Crystal	Symmetry	Case	Functional	Remark	Result
BiSb3S2Se4	Pm	-	rVV10	-	hole conductivity effective mass (directional harmonic mean) 0.485 m₀; Voigt–Reuss–Hill shear modulus 19.82 GPa; aggregate Young's modulus Y (VRH) 49.48 GPa; Γ-point frequency of the computational cell's topmost phonon branch 237.9 cm^-1; Sb2SSe2–Bi2SSe2 mixing energy (R3m endmembers as reference) 1.721 meV atom⁻¹; Poisson's ratio (Voigt–Reuss–Hill average) 0.249
Zr2MoSi2	P4/mbm	-	r2SCAN	-	N(E) within ~0.4 eV of EF 0.370 states/eV per atom
SrGe2I6	-	neutral I vacancy (next to 1 Ge and 2 Sr) in a sheet, 27-atom cell	HSE12s	-	calculated energy separation between the highest filled and lowest empty states 1.410 eV; total magnetization of the cell 1 μ_B; largest local spin magnetic moment μ_spin 0.288 μ_B
Ga3AlBAs5	Cm	(010) surface, 3.9 Å film	WC	doubtful: it includes the strain energy of another functional's geometry	surface energy per unit area 0.56 J/m2
FePtCu(010)	Imm2	film 9.1 angstroms in thickness	HISS	-	WF 4.44 eV
Rb2GeCl4Br2	I4/mmm	neutral Cl-site vacancy, 36-atom supercell, elemental reference states	PBEsol	-	energy of formation 1.62 eV
Ti6Ir5(010)	Cmmm	film 6.3 angstroms in thickness	HSE06	doubtful: it includes the strain energy of another functional's geometry	surface energy per unit area 2.04 J/m2
V4W5	I4/mmm	neutral V-on-W antisite (14-fold site), 27-atom cell	HISS	-	N(E) within ~0.4 eV of EF 0.727 states/eV per atom
Pt4SSe5Te2	P1	neutral Pt vacancy (site 1 of 4), 24-atom cell, from the pure elements	HSE06	doubtful: it includes the strain energy of another functional's geometry	energy of formation 3.07 eV
La3TiSb5	P6_3/mcm	Zr at the Ti position, 1/4 substitution	r2SCAN	-	unit cell dimension a 9.623 angstrom; lattice parameter c 6.358 angstrom; avg. dopant–NN distance (8 neighbors) 3.009 angstrom; ΔV/V (per-atom volumes) 0.771 %
MgTiZn6	P4/mmm	neutral Mg antisite on the Ti site, 32-atom supercell	HSE06	-	N(E) within ~0.4 eV of EF 0.357 states/eV per atom
V2CrCo	P4/mmm	-	r2SCAN	doubtful	average volume per atom 12.1 Å3/atom